Formula & Symmetry & Method & Lowest zone-center optical phonon frequency (negative if imaginary) [cm⁻¹] \\
\hline
Ir$_{3}$Ga$_{2}$Al & #123 & DFT (r2SCAN) & 70.14 \\
B$_{4}$CO$_{4}$ & #82 & HISS & 508.6 \\